Calculated properties

We ran B3PW91 on ordered BaTe0.25Se0.75 [R-3m] and found that its calculated direct band gap is 3.213 eV.
When In3AlAs2Sb2 [P3m1] is calculated with rev-vdW-DF2, the formation enthalpy is -0.1 eV/atom.
When LiNi2P2 [I4/mmm] (+3% biaxial strain in the (001) plane) is calculated with PET-OMat-S (machine-learned potential) (remark: without LO-TO splitting), the top zone-centre optical mode is 467 1/cm.
We ran r2SCAN+D3(BJ) on Cu2SbAsS8 [C2] and found that its volume per atom is 25 Å³/atom.
When Al2Ca2Se5 [Ima2] is calculated with MS-B86bl, the hole eff. mass (directional harmonic avg.) is 0.551 mₑ.
We ran DFT-PBEsol on AuGaIn2O6 [P-1] and found that its calculated direct band gap is 1.739 eV.
We ran DFT-r2SCAN on HfZr2 [P6/mmm] (-1.5% biaxial strain in the (0001) plane) and found that its unit cell dimension a is 4.933 Å, its c lattice constant is 3.146 Å, its ρ is 9.039 g cm⁻³, its mean distance to the closest neighbouring atom is 2.947 Å, its shortest Zr–X distance (X in the first shell) is 2.848 Å and its distance from zirconium to the furthest atom in its first coordination sphere is 3.254 Å.
We ran DFT-HSE06 on Cu2MgSeSiTe3 [Cm] (+1.5% biaxial strain in the (001) plane) and found that its distance from selenium to the furthest atom in its first coordination sphere is 2.642 Å and its strain perpendicular to the (001) plane is -1.881 %.